Within PET-OMat-S (machine-learned potential), Li6CTe in P-6m2, No. 187 (remark: without LO-TO splitting) is found to have a highest optical phonon frequency at Γ of 559 1/cm.
Within PBE+D3(BJ), ordered GaTe0.5Se0.5 in P-6m2, No. 187 (at 2 GPa) (remark: without LO-TO splitting) is found to have a highest optical phonon frequency at Γ of 308 1/cm.
Cu3Au-type Pt3Ti ((001) plane strained biaxially by -1.2%) was studied in r2SCAN (remark: without LO-TO splitting), where its highest optical phonon frequency at Γ equals 182 1/cm.
GeS in R3m, No. 160 was studied in PBE (remark: without LO-TO splitting), where its highest optical phonon frequency at Γ equals 208 1/cm.